{"compound": "orthorhombic Ga3Zr2", "space_group": "No. 63", "method": "HSE06", "computed band gap [eV]": 0.00}